First-principles data

Calculations on a surface Ni atom (bonded to 4 Si, and to S of the adsorbate; 0.2 Å above the adsorbate-free surface's top heavy atom) beside intact adsorbed SO2 on bare NiSi(010), in the setting Pnma, whose b is the shortest axis (coverage 0.89 per nm²) with r²SCAN on r²SCAN+rVV10 geometries (remark: the thin slab distorts; the surface is metastable, as it has a lower form) yield a ground-state q_Bader(Ni) of -0.34 e and a Ni Bader charge (core-hole state, incl. hole charge) of 0.01 e. With r²SCAN, we obtain for NiGa in Pm-3m, No. 221 a Bader charge of Ni on the site beside 8 Ga and 6 Ni of -0.35 e and a Bader charge of Ga on the site beside 8 Ni and 6 Ga of 0.35 e. Calculations on interstitial Ni in amorphous HfAl2O5 (defect charge +2, ensemble average over cells) with r²SCAN (remark: a learned potential made the glass) yield a Bader charge of Ni at the start of migration of 1.24 e, a total spin moment at the initial state (IS) of the hop of 2 Bohr magnetons, a NN distance of Ni (initial state, IS, of the migration path) of 1.92 Å and an E_strain of the glass (initial state of migration) of 1.76 eV. With r²SCAN, we obtain for an interstitial Ni atom in fluorinated silicate glass (SiOF) containing 7% F (defect charge 0, ensemble average over cells) (remark: the glass is a bond-switching model) a Bader charge of Ni at the start of migration of 0.15 e, a total spin moment at the initial state (IS) of the hop of 0.0 Bohr magnetons, a NN distance of Ni (initial state, IS, of the migration path) of 1.83 Å and an E_strain of the glass (initial state of migration) of 1.60 eV. With r²SCAN, we obtain for interstitial Ni in amorphous Y2O3 (charge state +3, ground-state site in each structural model, averaged over models) (remark: a learned potential made the glass) a q_Bader(Ni) of 1.25 e and a net magnetic moment (spin) of 1 Bohr magnetons. Calculations on Ni diffusing interstitially in HfB2 in P6/mmm, No. 191 with r²SCAN yield a QB(Ni, TS) from Bader charge analysis of -0.58 e, a m_Ni at the TS of 0 Bohr magnetons, a saddle-point relaxation volume of 17.3 Å3, a closest Ni-B contact in the saddle-point configuration of 1.93 Å and a closest Ni-Hf contact in the saddle-point configuration of 2.04 Å.